1. AsPSiZn (I2₁2₁2₁, #24), temperature: 1000: PET-MAD max(αa, αb, αc) − min(αa, αb, αc) for 300–1000 K (MD, universal ML potential) 2.9 ppm/K